Simulation summary

With HSE06, we obtain for Tm_Cd in trigonal ordered Cd0.5Zn0.5Se [P3m1] (remark: 4f levels left out) a donor level (+/0) above E_v of 1.74 eV and a donor level (+/0) below E_c of 0.02 eV.